Simulation summary

We ran optB88-vdW//rev-vdW-DF2 on SiH$_2$I$_2$(ads) → SiHI$_2$(ads) + H(ads) on Me-amd-precovered (3.2 nm⁻²) Co/Si-terminated CoSi(100) (1.56 nm² cell, Me-amd: N,N'-dimethylacetamidinate) (remark: not checked against measurements; it may split as it lands; the layer rearranges into a lower form than its reference; the layer has a lower arrangement that the search missed) and found that its reaction energy relative to isolated adsorbed species, without coadsorbate interactions is -0.81 eV. When O transfer from adsorbed MoOCl$_4$ to the Mo/Si-terminated tetragonal MoSi$_2$(110) surface to give MoCl$_4$* and O* is calculated with RPBE//rev-vdW-DF2 (remark: this method puts whole depositions too far uphill), the reaction energy relative to isolated adsorbed species, without coadsorbate interactions is -0.66 eV. When the surface step TaF_ads → Ta_ads + F_ads on TaSi$_2$(10-12) (Si-terminated) with 2.6 SiCl per nm² preadsorbed (A = 1.53 nm²) is calculated with r2SCAN+rVV10//rev-vdW-DF2 (remark: this method puts whole depositions too far uphill), the reaction energy relative to isolated adsorbed species, without coadsorbate interactions is 1.50 eV. We ran optB88-vdW//rev-vdW-DF2 on the reaction AlClI2* → AlClI* + I* on Al-terminated D023-ZrAl3(110) (remark: this method puts whole depositions too far uphill) and found that its reaction energy relative to isolated adsorbed species, without coadsorbate interactions is -0.14 eV. We ran PBE0-D3(BJ) on r2SCAN+rVV10 geometries on the reaction Ge-Se + H2S → Ge-SH + H-Se of one molecule with one Ge-Se bond in non-crystalline GeSe$_2$ (average of 3 typical bonds) (remark: the same calculation in r2SCAN+rVV10 missed its lab check on reaction energies; a learned potential made the glass; at some sites it includes a lasting rearrangement of the glass) and found that its energy of reaction from the separated gas molecule and glass, negative when energetically favored is 0.36 eV. When the reaction Si-O + H2S → Si-SH + H-O of one molecule with one Si-O bond in organosilicate glass (SiCOH) with CH2 as a quarter of its bridges (modelled as Si32C16O48H32) (mean over 3 typical bonds) is calculated with PBE0-D3(BJ) on r2SCAN+rVV10 geometries (remark: the same calculation in r2SCAN+rVV10 missed its lab check on reaction energies; the glass is a bond-switching model; at some sites the attacked bond doesn't fully break), the energy of reaction from the separated gas molecule and glass, negative when energetically favored is 1.64 eV. When the loss of one F atom from adsorbed OCFO to the Ir(100) surface, leaving CO$_2$* and F* is calculated with RPBE//rev-vdW-DF2 (remark: not checked against measurements), the reaction energy relative to isolated adsorbed species, without coadsorbate interactions is 0.51 eV. When the etch step *Pd + *Br → PdBr(g) (the Pd is an adatom, and takes Br from the terrace) on Pd(111) with 1.0 Br per nm² on its terrace (1.05 nm² cell) is calculated with RPBE//r2SCAN+rVV10 (remark: not checked against measurements; its electronic state is in doubt; the open-shell product is less sure), the energy change of reaction through to fully separated products is 2.07 eV and the desorption energy of the gaseous reaction product is 2.04 eV. We ran r2SCAN+rVV10//rev-vdW-DF2 on the reaction MoH2Cp2* → MoHCp2* + H* on Mo(110) (remark: this method puts whole depositions too far uphill; an adsorbate's ring lies on the surface, and has nearly left its metal) and found that its reaction energy relative to isolated adsorbed species, without coadsorbate interactions is -0.22 eV. We ran RPBE//rev-vdW-DF2 on the reaction Ru(CH3NC(CH3)NCH2)(Me-amd)* → Ru(Me-amd)* + CH3NC(CH3)NCH2* on Al/Ru-terminated RuAl(110) (Me-amd: N,N'-dimethylacetamidinate) (remark: this method puts whole depositions too far uphill) and found that its reaction energy relative to isolated adsorbed species, without coadsorbate interactions is -0.40 eV. When SiH$_3$SiHSiH$_2$* dissociation into SiH$_2$SiH* and SiH$_3$* on the Co/Si-terminated CoSi$_2$(110) surface is calculated with r2SCAN+rVV10//rev-vdW-DF2 (remark: not checked against measurements), the reaction energy relative to isolated adsorbed species, without coadsorbate interactions is -1.22 eV. We ran optB88-vdW//rev-vdW-DF2 on the elementary step Rh(acac)2* → Rh(CH$_3$C(O)CHC(CH$_2$)O)(acac)* + H* over Rh(100) (acac: acetylacetonate) (remark: this method puts whole depositions too far uphill) and found that its reaction energy relative to isolated adsorbed species, without coadsorbate interactions is -0.35 eV. When the etch step (*Ge)(*GeH)GeF2 + F2(g) → (*GeH)GeF3 + *GeF (F2 breaking the Ge-Ge back bond; once the site has reacted with 1 HF) on Ge(110), with one H on each top Ge atom (1.36 nm² cell) is calculated with r2SCAN+rVV10 (remark: not checked against measurements), the reaction energy from separated reactants to product is -6.58 eV. When the etch step Cl2(g) → Cl (on 1 O and 2 Zr) + Cl (on 1 Zr) (Cl2 breaking its Cl-Cl bond) on pristine (001) facet of monoclinic-phase ZrO$_2$ (in-plane cell area of 1.07 nm²) is calculated with HSE06-D3(BJ)//r2SCAN+rVV10 (remark: not checked against measurements; the molecule's bond ends only stretched, and its full parting wasn't followed; the surface is metastable, as it has a lower form), the reaction energy from separated reactants to product is -0.98 eV. When the reaction NH2* → NH* + H* (ligand's decomposition on a metal; following NH3 → NH2* + H) on uncovered Cu(111) surface (surface supercell of 0.88 nm²) is calculated with r2SCAN+rVV10 (remark: not checked against measurements), the reaction energy is 0.46 eV and the ΔE to the best-site product found is 0.35 eV. We ran HSE06-D3(BJ)//r2SCAN+rVV10 on the etch step Cl2(g) → Cl (held as an anion, near the surface but with no covalent bond to it) + Cl (on the site's neighbour Si), with the surface's Si-Si parted, and Si-H formed (the first reaction of Cl2 near the Si-Si chain bond of (*Si)(*SiH)2SiH) on Si(110), with one H on each top Si atom (1.25 nm² cell) (remark: not checked against measurements; the path was followed in a higher electronic state) and found that its reaction energy from separated reactants to product is 0.44 eV. When the etch step *PH2 + *PH → *P + PH3(g) (PH3 forming from PH2 and a neighbouring PH; once the site has reacted with 3 HCl) on clean (110) surface of InP (cell area 1.47 nm²) is calculated with rev-vdW-DF2//r2SCAN+rVV10 (remark: not checked against measurements; the initial surface may have a lower form; the reference surface relaxed to a lower form), the energy change of reaction through to fully separated products is 1.19 eV and the reaction energy to the adsorbed products, before desorption is 0.17 eV. We ran rev-vdW-DF2 on the SiHCl$_3$* → SiHCl$_2$* + Cl* step on a NiSi(111) slab with Ni/Si termination and 0.6 iPr-dad per nm² already adsorbed (1.54 nm² cell, iPr-dad: 1,4-diisopropyl-1,4-diazabutadiene) (remark: not checked against measurements) and found that its reaction energy relative to isolated adsorbed species, without coadsorbate interactions is -1.50 eV. When the etch step (*Si)3CF + F(g) → (*Si)2CF2 + *Si• (F• breaking the C-Si back bond, from the C side) on 4H-SiC(000-1) fully terminated with F, one per surface C atom (cell area 0.98 nm²) is calculated with r2SCAN+rVV10 (remark: not checked against measurements; a ligand bridges two atoms, which the equation doesn't show; on the hexagonally stacked one of this polytype's two terraces), the reaction energy from the separated reactants to the product is -0.30 eV. We ran rev-vdW-DF2//r2SCAN+rVV10 on the reaction O-H* + InMe3 → O-InMe2* + CH4 (first ligand exchange) on chlorinated α-Al$_2$O$_3$(0001), 5.1 Cl (terminal) and 5.1 OH (bridging) per square nanometre (simulation cell of area 1.37 nm²) (remark: not checked against measurements) and found that its ΔE$_{rxn}$ (separated reactants → separated products) is -1.25 eV. When SiBrI* → SiBr* + I* on the Sc/Si-terminated ScSi(010) surface (lattice constants c < a < b) is calculated with optB88-vdW//rev-vdW-DF2 (remark: not checked against measurements; an adsorbate has partly split), the reaction energy relative to isolated adsorbed species, without coadsorbate interactions is -1.67 eV. We ran r2SCAN+rVV10//rev-vdW-DF2 on SiHCl$_3$* → SiCl$_3$* + H* on N-precovered, Si-terminated Mo$_3$Si(110) (11.8 N/nm²) (A = 1.35 nm²) (remark: not checked against measurements; the surface itself rearranges; the layer rearranges into a lower form than its reference; the layer rearranges into a higher form than its reference, and a lower one may exist; the layer has a lower arrangement that the search missed; may include a further rebuilding of the surface) and found that its reaction energy relative to isolated adsorbed species, without coadsorbate interactions is -1.49 eV. When C$_2$H$_5$* → CH$_3$CH* + H* on Al/Cu-terminated η2-CuAl(001) (axes b < c < a) is calculated with r2SCAN+rVV10//rev-vdW-DF2 (remark: not checked against measurements), the reaction energy relative to isolated adsorbed species, without coadsorbate interactions is 0.73 eV. When the reaction Ni(Me-amd)* + H* → Ni* + HMe-amd* on Al-terminated NiAl(100) (HMe-amd: N,N'-dimethylacetamidine, Me-amd: N,N'-dimethylacetamidinate) is calculated with r2SCAN+rVV10//rev-vdW-DF2 (remark: this method puts whole depositions too far uphill), the reaction energy relative to isolated adsorbed species, without coadsorbate interactions is 0.12 eV. When the reaction BH2N(C(CH3)(NCH3))(CH3)* → Me-amd* + BH2* on Co(0001) (Me-amd: N,N'-dimethylacetamidinate) is calculated with r2SCAN+rVV10//rev-vdW-DF2 (remark: not checked against measurements; a lower, chelated state may have been missed), the reaction energy relative to isolated adsorbed species, without coadsorbate interactions is 0.82 eV. When the reaction GeH2* → GeH* + H* (decomposition of an adsorbed fragment; the group's H moves to a surface Si atom that is two bonds from its site) bridging the two atoms of one dimer (Si and Si) on Si$_{0.5}$Ge$_{0.5}$(001)-(2×1) at the Si in-plane lattice parameter (ε = −2.0%), otherwise clean (surface supercell of 2.36 nm²) is calculated with r2SCAN+rVV10 (remark: not checked against measurements; one random arrangement of the alloy; the path was followed in a higher electronic state), the reaction energy is -0.36 eV. When the reaction CH2CHCH2* → CH2CCH2* + H* on Si-terminated NiSi2(111) precovered with 5.2 CH3 per nm² (1.15 nm² cell) is calculated with r2SCAN+rVV10//rev-vdW-DF2 (remark: not checked against measurements), the reaction energy relative to isolated adsorbed species, without coadsorbate interactions is 0.08 eV. We ran RPBE//r2SCAN+rVV10 on the reaction In(CH3)2* + H* → InCH3* + CH4(g) (elimination from an adsorbed fragment; the group's CH3 leaves with the other site's H) at two bonded surface atoms (Al-H and N-In(CH3)2) on otherwise bare AlN(10-10) surface (simulation cell of area 1.23 nm²) (remark: not checked against measurements; other bonds change too; the surface rearranged as it relaxed) and found that its E(separated products) − E(initial state) is -0.87 eV, its reaction energy to the adsorbed products, before desorption is -0.78 eV and its ΔE for desorption of the volatile product is -0.09 eV. When the reaction Al(N(CH3)2)(dmap)* → Al(dmap)* + N(CH3)2* on Al/Cu-terminated θ-CuAl2(101) (dmap: 1-dimethylamino-2-propoxide) is calculated with r2SCAN+rVV10//rev-vdW-DF2 (remark: this method puts whole depositions too far uphill), the reaction energy relative to isolated adsorbed species, without coadsorbate interactions is -0.12 eV. We ran r2SCAN+rVV10 on the etch step *OH + *OH → *O + H2O(g) (H2O forming from OH and a neighbouring OH; once the site has reacted with 2 HCl) on clean bixbyite-type In$_2$O$_3$(111) (in-plane cell area of 1.78 nm²) (remark: not checked against measurements; the initial surface may have a lower form; the product is barely a minimum) and found that its reaction energy to the adsorbed products, before desorption is 1.51 eV. We ran rev-vdW-DF2//r2SCAN+rVV10 on the reaction Cl(g) + H* → HCl(g) (abstraction by a radical) at a surface Si atom on H-covered 4H-SiC(11-20) (surface supercell of 1.07 nm²) (remark: not checked against measurements; other bonds change too) and found that its ΔE$_{rxn}$ from the separated reactants to the separated products is -0.73 eV, its reaction energy ΔE, separated reactants → adsorbed products (before desorption) is -1.16 eV and its energy cost of desorbing the gaseous product from the surface is 0.43 eV. We ran r2SCAN on r2SCAN+rVV10 geometries on the reaction Hf-N + H2 → Hf-H + H-N of one molecule with one Hf-N bond in non-crystalline Hf$_2$Si$_2$O$_5$N$_2$ (for one 2.01 Å bond picked to give a low-energy transition state, where N bonded to 4 Hf (at 96°, 103° and 151° to the bond) is displaced from Hf bonded to 3 O and 2 N) (remark: the same calculation in r2SCAN+rVV10 missed its lab check on reaction energies; a learned potential made the glass; other bonds change too; the search is unsure in glasses with a metal; the attacked bond doesn't fully break) and found that its energy of reaction from the separated gas molecule and glass, negative when energetically favored is -0.16 eV.